{"compound": "SnSi3C4", "space_group": "P-43m", "system": "-0.5% uniaxial strain along [111]", "method": "MS2", "computed energy gap [eV]": 1.92}
{"compound": "tetragonal Ruddlesden-Popper Hf2Sr3O7", "system": "+2% [110] uniaxial strain", "method": "SevenNet-l3i5 (machine-learned potential)", "strain energy [meV/atom]": 3.382, "uniaxial stress (+ tensile, − compressive) [GPa]": 3.627}
{"compound": "diamond-cubic germanium", "method": "PBE", "remark": "without LO-TO splitting", "highest optical phonon frequency at Γ [cm^-1]": 274, "measured": "highest zone-centre phonon = 301 cm⁻¹ (diamond type, Raman scattering)"}
{"compound": "Sr4Ni3F14", "space_group": "P-62m", "method": "PBE+U", "atomic volume [Å3/atom]": 13.9}
{"compound": "Zn4HgSe4Te", "space_group": "Imm2", "system": "-1.2% (001) biaxial strain", "method": "PBE", "distance from Te to its farthest first-shell neighbor [Å]": 2.632, "strain perpendicular to the (001) plane [%]": 1.413}
{"compound": "ZnHgS2", "space_group": "P3m1", "method": "Stillinger-Weber (force field)", "min. optical phonon freq. at Γ (imag. as negative) [cm^-1]": 22.84}
{"compound": "MoSSe", "space_group": "P-6m2", "system": "+1.2% (0001) biaxial strain", "method": "LDA", "hole conductivity effective mass (directional harmonic mean) [m₀]": 0.706}
{"compound": "AlB3P4", "space_group": "Imm2", "method": "PBE+D3(BJ)", "remark": "without LO-TO splitting", "highest optical phonon frequency at Γ [cm^-1]": 1016}